Computed values

Calculations on CrFe2Ni5 (I4/mmm) with DFT-r2SCAN (remark: doubtful: it relaxed to a cell whose proportions differ from the given one's by over 8%) yield a transverse speed of sound in a polycrystal of 3.129 km/s and an elastic Debye temperature of 462.1 K.